Simulation summary

Calculations on RhCuAg3 (space group #8) with DFT (r2SCAN) yield a formation energy per atom of 0.18 eV/atom.